Calculated properties

When gaseous ZnCl(OMe) (name: chloro(methoxo)zinc) is calculated with ωB97M-V//ωB97X-D3(BJ), the O 2p share of the orbital emptied by vertical ionization is 76 %, the H 1s share of the orbital emptied by vertical ionization is 13 %, the C 2p share of the orbital emptied by vertical ionization is 4 % and the root-mean-square radius of the orbital emptied by vertical ionization is 1.4 Å.
We ran ωB97M-V//ωB97X-D3(BJ) on gaseous Cu(OMe) (name: methoxocopper) and found that its O 2p share of the orbital emptied by vertical ionization is 71 %, its Cu 3d share of the orbital emptied by vertical ionization is 13 %, its H 1s share of the orbital emptied by vertical ionization is 11 % and its root-mean-square radius of the orbital emptied by vertical ionization is 1.4 Å.
We ran ωB97M-V//ωB97X-D3(BJ) on gaseous B2(OH)4 (name: tetrahydroxydiboron) and found that its O 2p share of the orbital emptied by vertical ionization is 43 %, its B 2p share of the orbital emptied by vertical ionization is 30 %, its B 2s share of the orbital emptied by vertical ionization is 14 %, its H 1s share of the orbital emptied by vertical ionization is 5 %, its share of the orbital emptied by vertical ionization that lies outside the free atoms' occupied shells is 5 % and its root-mean-square radius of the orbital emptied by vertical ionization is 1.7 Å.